Computed values

1. Sn3N4 in I41/amd, Sb substituting for Sn (4-fold site), 1 in 12: DFT (PBE) (remark: doubtful) substitution energy 1.23 eV
2. C2NbSi in R3m, no. 160, carbon-site arsenic (3-fold site), sublattice concentration 1/14: revPBE density of states within about 0.4 eV of the Fermi level 0.378 states/eV per atom
3. Al6As4SbP in C222: DFT (PBEsol) (remark: doubtful) mean electronic relative permittivity 9.919, long-wavelength refractive index (mean over directions) 3.149
4. Bi2O2Te in I4/mmm, (101) surface, 11.5 Å film: PBE+D4 electron affinity 3.49 eV
5. HfO16Si2Zr5 in I-4m2, no. 119: MACE-MPA-0+D3(BJ) (machine-learned potential) formation energy -3.45 eV per atom
6. B2 FeRh, rhodium-site gold, sublattice concentration 1/16: DFT (PBEsol) lattice constant a 2.970 Å, mean distance from the doped site to its 8 nearest neighbours 2.620 Å, change in volume per atom 0.738 %
7. CdCuSe2 in R3m: MACE-MPA-0 (machine-learned potential) lowest optical phonon at the zone centre (negative if imaginary) 39.24 cm⁻¹
8. Al5Cu3Ni2 in Cm, no. 8, nickel-site cobalt (12-fold site), 25% Co doping: PBE+rVV10L density of states within about 0.4 eV of the Fermi level 0.327 states/eV per atom